formula	case	method	remark	removal energy (at the easiest site found, with any ligands taken from the surface) [eV]
germanium (100)-(2×1) with a single chlorine on each dimer atom, after 3.1 Cl per nm² are replaced by fluorine	removal of one surface atom as GeF2(g), 1.28 nm² cell	rev-vdW-DF2//r²SCAN+rVV10	not checked against measurements; an upper bound	2.17
rearranged bare (0001)-oriented beta-Si$_{3}$N$_{4}$ surface after adsorbing 5.3 × 10¹⁴ H atoms/cm²	removal of one surface atom as NH3(g), 1.50 nm² cell	r²SCAN+rVV10	not checked against measurements; a rebuilt layer, which a real surface needn't reach; an upper bound	4.61
α-Al$_{2}$O$_{3}$(1-102) following HF adsorption on the bare surface to θ = 8.2 nm⁻²	removal of one surface atom as AlF3(g), 1.22 nm² cell	rev-vdW-DF2//r²SCAN+rVV10	not checked against measurements; an upper bound	4.60
initially bare ZrN(100), after replacing 2.4 N per nm² by 3 F each	removal of one surface atom as ZrF(g), 0.84 nm² cell	rev-vdW-DF2//r²SCAN+rVV10	not checked against measurements; an upper bound	8.22
initially clean TiO$_{2}$-terminated tetragonal SrTiO$_{3}$(001) slab with 9.9 HCl per square nanometre adsorbed	removal of one surface atom as SrCl2(g), 1.21 nm² cell	HSE06//r²SCAN+rVV10	not checked against measurements; a rebuilt layer, which a real surface needn't reach; an upper bound	3.03
fluorinated anatase TiO2(101), with 5.2 terminal F and 5.2 bridging F per nm², after adsorbing 5.2 HF per nm²	removal of one surface atom as TiF4(g), 1.16 nm² cell	RPBE//r²SCAN+rVV10	not checked against measurements; a rebuilt layer, which a real surface needn't reach; an upper bound	1.55
rearranged form of bare C54-TiSi2(001), after adsorbing 15.3 O per nm²	removal of one surface atom as SiO(g), 1.57 nm² cell	RPBE//r²SCAN+rVV10	not checked against measurements; a rebuilt layer, which a real surface needn't reach; an upper bound; r2SCAN+rVV10's magnetism here may be an artefact	4.11
initially bare diamond(100), with symmetric dimers (2×1), after adsorbing 11.9 Cl per nm²	removal of one surface atom as CCl4(g), 1.01 nm² cell	rev-vdW-DF2//r²SCAN+rVV10	not checked against measurements; an upper bound; its electronic state is in doubt; r2SCAN+rVV10's magnetism here may be an artefact	2.69
AlN(0001), with OH on three in four of the top Al atoms and H2O on the rest, after adsorbing 8.0 HF per nm²	removal of one surface atom as AlF3(g), 1.00 nm² cell	HSE06//r²SCAN+rVV10	not checked against measurements; a rebuilt layer, which a real surface needn't reach; an upper bound; the polar slab has an unscreened field; the starting surface has a lower form	4.07
F adsorbed on clean Au(111), coverage 10.3 nm⁻²	removal of one surface atom as AuF(g), 0.87 nm² cell	RPBE//r²SCAN+rVV10	not checked against measurements; a rebuilt layer, which a real surface needn't reach; an upper bound	1.74
F adsorbed on clean Ir(100), coverage 27.2 nm⁻²	removal of one surface atom as IrF4(g), 1.18 nm² cell	RPBE//r²SCAN+rVV10	not checked against measurements; a rebuilt layer, which a real surface needn't reach; an upper bound	-0.18
fluorinated bixbyite Y$_{2}$O$_{3}$(111) (3.1 bridging F/nm²) after adsorption of 0.5 HF/nm²	removal of one surface atom as YF3(g), 1.94 nm² cell	HSE06//r²SCAN+rVV10	not checked against measurements; an upper bound	7.33
silicon (100)-(2×1) with a single bromine on each dimer atom, after 3.4 Br per nm² are replaced by fluorine	removal of one surface atom as SiF2(g), 1.18 nm² cell	HSE06//r²SCAN+rVV10	not checked against measurements; an upper bound	4.70
Br-substituted H/4H-SiC(000-1) (one H atop each outermost C, 9.2 H per nm² replaced)	removal of one surface atom as CBr4(g), 0.98 nm² cell	HSE06//r²SCAN+rVV10	not checked against measurements; a rebuilt layer, which a real surface needn't reach; an upper bound; on the hexagonally stacked one of this polytype's two terraces	7.89
Br adsorbed on clean Rh(111), coverage 5.4 nm⁻²	removal of one surface atom as Rh(g), 0.75 nm² cell	r²SCAN+rVV10	not checked against measurements; an upper bound; r2SCAN+rVV10's magnetism here may be an artefact	6.76
initially bare TiN(100), after adsorbing 11.2 I per nm²	removal of one surface atom as TiI3(g), 0.71 nm² cell	RPBE//r²SCAN+rVV10	not checked against measurements; a rebuilt layer, which a real surface needn't reach; an upper bound	0.72
initially bare hexagonal La$_{2}$O$_{3}$(0001) after adsorption of 11.6 HF per nm²	removal of one surface atom as H2O(g), 1.20 nm² cell	RPBE//r²SCAN+rVV10	not checked against measurements; a rebuilt layer, which a real surface needn't reach; an upper bound	0.50
O adsorbed on clean Ag(111), coverage 10.4 nm⁻²	removal of one surface atom as AgO(g), 0.86 nm² cell	r²SCAN+rVV10	not checked against measurements; a rebuilt layer, which a real surface needn't reach; an upper bound	4.44
initially bare NbN(100) in which 2.6 N per nm² have been substituted by O	removal of one surface atom as NbO(g), 0.78 nm² cell	r²SCAN+rVV10	not checked against measurements; a rebuilt layer, which a real surface needn't reach; an upper bound	7.00
S adsorbed on clean Mo(211), coverage 2.1 nm⁻²	removal of one surface atom as Mo(g), 0.97 nm² cell	rev-vdW-DF2//r²SCAN+rVV10	not checked against measurements; an upper bound; r2SCAN+rVV10's magnetism here may be an artefact	7.54
bare TaN(100) in the cubic structure following fluorine adsorption, 15.6 × 10¹⁴ cm⁻² F added	removal of one surface atom as TaF5(g), 0.77 nm² cell	RPBE//r²SCAN+rVV10	not checked against measurements; a rebuilt layer, which a real surface needn't reach; an upper bound; r2SCAN+rVV10's magnetism here may be an artefact; the slab may be too thin; the starting surface has a lower form	3.89
initially clean RuAl(110) after adsorption of 16.0 Cl atoms per nm²	removal of one surface atom as RuCl4(g), 1.00 nm² cell	RPBE//r²SCAN+rVV10	not checked against measurements; a rebuilt layer, which a real surface needn't reach; an upper bound; r2SCAN+rVV10's magnetism here may be an artefact	4.04
initially clean w-ZnO(10-10) with 4.5 × 10¹⁴ adsorbed H atoms/cm²	removal of one surface atom as H2O(g), 1.34 nm² cell	RPBE//r²SCAN+rVV10	not checked against measurements; an upper bound	0.35
restructured bare (001) surface of monoclinic HfO$_{2}$ following uptake of 11.4 HBr per nm²	removal of one surface atom as HfBr4(g), 1.05 nm² cell	rev-vdW-DF2//r²SCAN+rVV10	not checked against measurements; a rebuilt layer, which a real surface needn't reach; an upper bound	2.13